DFT results

r2SCAN+rVV10 run on monoclinic CuInTeS [Cc, no. 9], neutral point defect V(Te), Te-rich chemical potentials finished: unrelaxed formation energy = 3.27 eV, change of net moment = 0.0 μB
r²SCAN run on KAu(IO3)4 [C2], self-trapped hole finished: trapping energy = 0.72 eV, level above valence band = 2.09 eV, distortion energy = 1.37 eV